Formula & Space group & Case & experimental value & Method & Result \\
\hline
(1 1 1) α-calcium fluoride surface & - & film thickness 15.6 Å & bulk CaF2 (Fm-3m): band gap = 11.8 eV & HSE06 & computed E$_{gap}$ 8.59 eV \\
In$_{10}$AlGaN$_{12}$ & I$\bar{4}$2m, #121 & - & - & GFN1-xTB (tight binding) & bulk modulus B$_{0}$ 80 GPa \\